DFT results

Task: estimate the r2SCAN meta-GGA result for Mg₂TaN₃ in C2/m.
Answer: energy of formation -1.3 eV/atom

Q: What does PET-MAD-S 1.6 (machine-learned potential) give for CaCdCu₄O₆ in Pmm2 (+1% (001) biaxial strain)?
A: The volume is 12 Å³/atom.

Q: What does HSE06 hybrid DFT give for Pb₅HgS₃Te₃ in P3m1?
A: The calculated smallest direct gap is 1.141 eV and the median energy of the optical transitions is 2.728 eV.

Q: What does DFT (PBEsol) give for Pb₃SnSe₂Te₂ in P4/mmm (uniaxial strain ε = +0.75% along [110])?
A: The energy relative to the unstrained cell is 0.677 meV/atom and the uniaxial stress, positive in tension is 0.961 GPa.

Q: What does DFT (PBEsol) give for TiRh₄Zn₂Ge in P4/mmm (-1% (001) biaxial strain)?
A: The volume is 13 Å³/atom.

Q: What does HSE06 hybrid DFT give for SnSi5N8 in F-43m?
A: The volume is 9 Å³/atom.

Q: What does LAK give for HfTiSi in P4/nmm?
A: The density of states within about 0.2 eV of the Fermi level is 0.747 states/eV per atom.

Q: What does MS0 give for Ga₄B₃As₇ in R3 (remark: doubtful: it includes the strain energy of another functional's geometry)?
A: The energy of formation is -0.1 eV/atom.

Task: estimate the rVV10 result for PdTe₂Br₆ in P1̄ (at a pressure of 6 GPa).
Answer: longest distance from Te to its first shell of neighbours 2.594 Å and change in volume -18.02 %

Q: What does r2SCAN meta-GGA give for Sc₃Ga₂Al₃As₈ in Cmm2?
A: The volume is 25 Å³/atom.

Task: estimate the TPSS result for Ga2O3 in Cmcm (on the lattice of Al2O3).
Answer: calculated band gap 3.0 eV
As measured, unstrained Ga2O3 (C2/m) has a band gap of 4.7 eV (approximate value).

Q: What does HSE06 hybrid DFT give for ordered Ba₀.₇₅Sr₀.₂₅Mg in P4/mmm (+3% [001] uniaxial strain, lateral dimensions fixed)?
A: The calculated band gap is 0.0 eV.

Task: estimate the SevenNet-0 (machine-learned potential) result for Hf₃CoNi₂Si₃ in P3m1.
Answer: bulk modulus 153 GPa

Task: estimate the vdW-DF2 result for Fe3CoPdMn in P3m1 (at 20 GPa).
Answer: density of states within about 0.2 eV of the Fermi level 1.173 states/eV per atom, spin polarisation near the Fermi level -19.20 % and largest spin moment on one atom 2.933 μB

Task: estimate the MVS result for Sr₂LaRuO₆ in P4/mmm (with the lattice vectors of Sr₂ScRuO₆).
Answer: density of states within about 0.2 eV of the Fermi level 0.675 states/eV per atom

Task: estimate the rev-vdW-DF2 result for SbCl₃ in Ama2.
Answer: density 2.881 g/cm³, mean distance to the nearest neighbour 2.411 Å, lattice constant a 8.519 Å, lattice constant c 6.096 Å and mean distance from the Cl site to its first shell of neighbours 2.416 Å
As measured, SbCl3 (Pnma) has a density of 3.14 g/cm³ (288 to 298 K).